CaCrBr5Cl (P1) by r2SCAN+rVV10 -> density 3.956 g/cm³, mean distance to the nearest neighbour 2.477 Å, lattice constant a 5.920 Å, lattice constant b 6.538 Å, lattice constant c 6.815 Å, mean distance from the Cr site to its 6 nearest neighbours 2.472 Å
PbGe3Sn2S2Se4 (Amm2) by r2SCAN meta-GGA -> density 5.737 g/cm³, mean distance to the nearest neighbour 2.639 Å, lattice constant a 5.820 Å, lattice constant b 5.818 Å, lattice constant c 17.82 Å, mean distance from Pb to its 6 nearest neighbours 2.957 Å
Cl6 Cs1 Pb2 Tl1 (R3, no. 146) by HSE06 hybrid DFT -> density 4.483 g/cm³, mean distance to the nearest neighbour 2.970 Å, lattice constant a 7.956 Å, lattice constant c 19.55 Å, mean distance from the Cs site to its 6 nearest neighbours 3.610 Å
Sn2 Sr1 (Pnma, no. 62) by DFT (PBEsol) -> density 5.850 g/cm³, mean distance to the nearest neighbour 3.101 Å, lattice constant a 9.156 Å, lattice constant b 6.977 Å, lattice constant c 11.55 Å, mean distance from Sr to its 9 nearest neighbours 3.466 Å
Ag1 Au1 Be1 S4 Si1 (I-4, no. 82) by r2SCAN meta-GGA -> density 5.154 g/cm³, mean distance to the nearest neighbour 2.226 Å, lattice constant a 5.573 Å, lattice constant c 9.756 Å, mean distance from Ag to its 4 nearest neighbours 2.553 Å, mean distance from Au to its 4 nearest neighbours 2.521 Å
Si2 Sn1 (I-4m2, no. 119) by r2SCAN meta-GGA -> density 3.933 g/cm³, mean distance to the nearest neighbour 2.493 Å, lattice constant a 4.103 Å, lattice constant c 17.54 Å, mean distance from the Sn site to its 4 nearest neighbours 2.573 Å
As3 Be4 Na4 P1 (I4mm, no. 107) by r2SCAN meta-GGA -> density 3.151 g/cm³, mean distance to the nearest neighbour 2.504 Å, lattice constant a 5.453 Å, lattice constant c 13.60 Å, mean distance from P to its 4 nearest neighbours 2.259 Å, mean distance from As to its 4 nearest neighbours 2.354 Å
H4 Sn1 (I-43m, no. 217) by HSE06+D3 -> density 2.304 g/cm³, mean distance to the nearest neighbour 1.704 Å, lattice constant a 5.614 Å, mean distance from the Sn site to its 4 nearest neighbours 1.704 Å
Br5 Cs2 I1 Sn2 (Amm2, no. 38) by HSE06 hybrid DFT -> density 4.076 g/cm³, mean distance to the nearest neighbour 3.054 Å, lattice constant a 5.897 Å, lattice constant b 12.07 Å, lattice constant c 11.79 Å, mean distance from Br to its nearest neighbour 2.864 Å
Cu4 Hf1 Pd1 (F-43m, no. 216) by r2SCAN meta-GGA -> density 11.22 g/cm³, mean distance to the nearest neighbour 2.548 Å, lattice constant a 6.833 Å, mean distance from the Pd site to its 16 nearest neighbours 2.863 Å
Mg4NbS5 (I4/m) by r2SCAN meta-GGA -> density 3.367 g/cm³, mean distance to the nearest neighbour 2.538 Å, lattice constant a 8.252 Å, lattice constant c 5.075 Å, mean distance from S to its 6 nearest neighbours 2.586 Å
C1 O2 Zr6 (P-31m, no. 162) by r2SCAN meta-GGA -> density 6.714 g/cm³, mean distance to the nearest neighbour 2.291 Å, lattice constant a 5.683 Å, lattice constant c 5.229 Å, mean distance from the Zr site to its 3 nearest neighbours 2.302 Å
Be1 Cu1 In1 Se3 (Cm, no. 8) by r2SCAN meta-GGA -> density 5.365 g/cm³, mean distance to the nearest neighbour 2.326 Å, lattice constant a 13.07 Å, lattice constant b 3.951 Å, lattice constant c 5.626 Å, β of the conventional cell 115.3 °
La1 Nb1 O4 (I4₁/amd, no. 141) by HSE06 hybrid DFT -> density 4.984 g/cm³, mean distance to the nearest neighbour 1.940 Å, lattice constant a 7.583 Å, lattice constant c 6.857 Å, mean distance from the Nb site to its 4 nearest neighbours 1.837 Å [expt.: La1 Nb1 O4 (monoclinic, C2/c): density 5.906 g/cm³ (powder, X-ray density, XRD unit cell)]
GeSn5C2 (Pmm2) by r2SCAN meta-GGA -> density 6.166 g/cm³, mean distance to the nearest neighbour 2.429 Å, lattice constant a 3.463 Å, lattice constant b 3.519 Å, lattice constant c 15.25 Å, mean distance from the Sn site to its first shell of neighbours 2.681 Å
Ge1 Ir1 Ta1 (F-43m, no. 216), -2% isotropic strain within the (110) plane by r2SCAN meta-GGA -> density 14.14 g/cm³, mean distance to the nearest neighbour 2.553 Å, shortest distance from Ge to its first shell of neighbours 2.553 Å, longest distance from Ge to its first shell of neighbours 2.591 Å, strain normal to the (110) plane 1.758 %